Relaxed structures from a DFT study of the gas-phase ligand exchange WH(CH3)5 + SiH4 → WH2(CH3)4 + SiH3CH3

They can include metastable forms and fragments. Learned potentials proposed many of the starting structures.

The products' complex (5 C, 20 H, 1 Si and 1 W atoms, singlet), relaxed in ωB97X-D3(BJ):
27
pbc="F F F"
W 0.587 0.177 -0.109
C 2.697 0.533 0.252
H 2.851 1.226 1.096
H 3.229 -0.404 0.492
H 3.188 0.974 -0.632
C 1.177 -1.103 -1.704
H 0.404 -1.605 -2.3
H 1.802 -0.481 -2.371
H 1.838 -1.864 -1.251
C 0.477 -0.584 1.878
H -0.478 -0.95 2.269
H 0.845 0.232 2.527
H 1.223 -1.399 1.924
C -2.988 -1.002 0.833
H -2.599 -1.992 1.12
H -4.036 -1.128 0.517
H -2.978 -0.357 1.725
C 0.396 2.268 -0.456
H 1.111 2.504 -1.266
H -0.588 2.678 -0.714
H 0.766 2.761 0.461
H -0.523 -1.163 -0.144
Si -2.003 -0.25 -0.582
H -2.701 1.022 -0.947
H -2.194 -1.16 -1.754
H -0.95 0.677 0.536
H -0.553 0.391 -1.401
